Simulation summary

MgTlSb [P4/nmm, #129]
functional: LDA
directional harmonic mean hole mass ⟨1/mh*⟩⁻¹: 0.161 m0

PbVAsO6 [P312]
functional: r2SCAN+rVV10
directional harmonic mean hole mass ⟨1/mh*⟩⁻¹: 0.595 m0

MgCd₂SSe₂ [P3m1, #156]
functional: r2SCAN
directional harmonic mean hole mass ⟨1/mh*⟩⁻¹: 0.581 m0

ordered In₀.₄Ga₀.₆N [I4̄m2, #119]
functional: optB88-vdW
directional harmonic mean hole mass ⟨1/mh*⟩⁻¹: 0.185 m0

SiGe3S8 [I-42m]
functional: r2SCAN+D3(BJ)
directional harmonic mean hole mass ⟨1/mh*⟩⁻¹: 1.000 m0
highest Γ-point phonon frequency of the simulation cell: 581.8 cm⁻¹
enthalpy of mixing ΔH_mix from the P42/nmc end members GeS₂ and SiS₂: -0.436 meV/atom

B₃N₂P [I4̄m2, #119]
functional: LDA
remark: doubtful
directional harmonic mean hole mass ⟨1/mh*⟩⁻¹: 0.275 m0

NaTlFe₂Te₄ [C2, #5]
functional: r2SCAN
remark: doubtful: it relaxed to a cell whose proportions differ from the given one's by over 8%
directional harmonic mean hole mass ⟨1/mh*⟩⁻¹: 0.647 m0
highest spin moment of any atom: 3.372 Bohr magnetons

InAlO₃ [R3̄, #148]
functional: r2SCAN
directional harmonic mean hole mass ⟨1/mh*⟩⁻¹: 2.199 m0
G_VRH: 98.62 GPa
polycrystalline Young's modulus (Hill): 255.9 GPa
elastic modulus C11: 376.3 GPa
elastic modulus C12: 159.7 GPa

CaNbNO₂ [P4mm, #99]
functional: TASK
remark: doubtful
directional harmonic mean hole mass ⟨1/mh*⟩⁻¹: 0.642 m0

Mg₂SrS₃ [P3̄m1, #164]
functional: LDA
directional harmonic mean hole mass ⟨1/mh*⟩⁻¹: 0.451 m0
G_VRH: 43.61 GPa
polycrystalline Young's modulus (Hill): 109.1 GPa
elastic modulus C11: 124.1 GPa
elastic modulus C12: 45.62 GPa

CaBePH [P3m1, #156]
functional: TASK
directional harmonic mean hole mass ⟨1/mh*⟩⁻¹: 0.496 m0

LaAg₂InO₄ [P3̄m1, #164]
functional: r2SCAN
remark: doubtful
directional harmonic mean hole mass ⟨1/mh*⟩⁻¹: 2.896 m0